First-principles data

At the DFT-HSE06 level, the nitrogen-nitrogen pair (NO–NO) in rutile GeO2 (charge -1, spin 1/2, about C1 symmetry, nucleus: Ge with 5 O at 1.89 to 1.90 Å and 1 N at 1.92 Å, 1.92 Å from the atom with the most spin) shows an e²qQ/h of ⁷³Ge of -16.9 MHz, an asymmetry of the EFG tensor of 0.59, an integrated spin magnetization in the atom's Voronoi volume of -0.006 electrons, a local s-channel spin population (PAW-sphere projection) of -0.005 electrons, an atomic p spin population ρ_p (PAW sphere) of -0.009 electrons and a d-orbital spin population in the atom's PAW sphere of 0.001 electrons.